DFT results

r2SCAN shifted to the HSE06 gap predicts that Na3Li5Cl8 (space group R-3m) has a n(0) of 1.66, a high-frequency dielectric constant of 2.75, an index of refraction at 589 nm of 1.68, a birefringence Δn at long wavelengths of 0.001, a birefringence at 589 nm of 0.001 and an Abbe number V$_d$ of 51.

r2SCAN shifted to the HSE06 gap predicts that NaAlSi3O8 (space group Pc) has a n(0) of 1.50, a high-frequency dielectric constant of 2.26, an index of refraction at 589 nm of 1.51, a birefringence Δn at long wavelengths of 0.009, a birefringence at 589 nm of 0.009 and an Abbe number V$_d$ of 83. In the lab, NaAlSi3O8 (albite, P-1) shows a refractive index of 1.529 (average) and a size of the birefringence of 0.008 (single crystal, at 589 nm, maximum birefringence).

r2SCAN+rVV10 shifted to the HSE06 gap predicts that Hg$_2$Br$_3$F (space group C2/m, No. 12) has a n(0) of 1.96, a high-frequency dielectric constant of 3.85, an index of refraction at 589 nm of 2.03, a birefringence Δn at long wavelengths of 0.253, a birefringence at 589 nm of 0.281 and an Abbe number V$_d$ of 19.

r2SCAN+rVV10 shifted to the HSE06 gap predicts that Sn$_3$BF$_9$ (space group P2$_1$/c, No. 14) has a n(0) of 1.72, a high-frequency dielectric constant of 2.94, an index of refraction at 589 nm of 1.75, a birefringence Δn at long wavelengths of 0.019, a birefringence at 589 nm of 0.022 and an Abbe number V$_d$ of 29.

r2SCAN shifted to the HSE06 gap gives V$_2$NaRbO$_6$ (space group C2/c, No. 15) a n(0) of 1.86, a high-frequency dielectric constant of 3.44, an index of refraction at 589 nm of 1.90, a birefringence Δn at long wavelengths of 0.117, a birefringence at 589 nm of 0.123 and an Abbe number V$_d$ of 25.

r2SCAN+rVV10 shifted to the HSE06 gap gives C$_{20}$H$_{16}$ClNO (space group P-1, No. 2) a n(0) of 1.85, a high-frequency dielectric constant of 3.43, an index of refraction at 589 nm of 1.92, a birefringence Δn at long wavelengths of 0.262, a birefringence at 589 nm of 0.301 and an energy at which direct absorption first reaches 1 per micrometre of 2.73 eV.

r2SCAN+U+rVV10 shifted to the HSE06 gap predicts that MnGa2I6Cl2 (space group C2/m) has a n(0) of 2.03, a high-frequency dielectric constant of 4.14, an index of refraction at 589 nm of 2.12, a birefringence Δn at long wavelengths of 0.136, a birefringence at 589 nm of 0.160 and an Abbe number V$_d$ of 16.

r2SCAN+rVV10 shifted to the HSE06 gap gives CuYCsBr$_5$ (space group C2/c, No. 15) a n(0) of 1.83, a high-frequency dielectric constant of 3.34, an index of refraction at 589 nm of 1.88, a birefringence Δn at long wavelengths of 0.045, a birefringence at 589 nm of 0.057 and an Abbe number V$_d$ of 22.

r2SCAN shifted to the HSE06 gap predicts that Ce2PdS4 (space group Fdd2) has a n(0) of 4.74, a high-frequency dielectric constant of 22.5, an index of refraction at 589 nm of 2.62, a birefringence Δn at long wavelengths of 0.992, a birefringence at 589 nm of 0.262 and an energy at which direct absorption first reaches 1 per micrometre of 0.41 eV.

r2SCAN+U shifted to the HSE06 gap gives V$_6$SrO$_{11}$ (space group P2$_1$/m, No. 11) a n(0) of 2.68, a high-frequency dielectric constant of 7.16, an index of refraction at 589 nm of 2.99, a birefringence Δn at long wavelengths of 0.278, a birefringence at 589 nm of 1.058 and an energy at which direct absorption first reaches 1 per micrometre of 1.43 eV.

r2SCAN+rVV10 shifted to the HSE06 gap gives C$_3$H$_8$NO$_6$PZn (space group P2$_1$/c, No. 14) a n(0) of 1.59, a high-frequency dielectric constant of 2.53, an index of refraction at 589 nm of 1.60, a birefringence Δn at long wavelengths of 0.036, a birefringence at 589 nm of 0.039 and an Abbe number V$_d$ of 71.

r2SCAN shifted to the HSE06 gap gives Zn$_2$NaK$_3$F$_8$ (space group P-3m1, No. 164) a n(0) of 1.39, a high-frequency dielectric constant of 1.94, an index of refraction at 589 nm of 1.40, a birefringence Δn at long wavelengths of 0.020, a birefringence at 589 nm of 0.021 and an Abbe number V$_d$ of 91.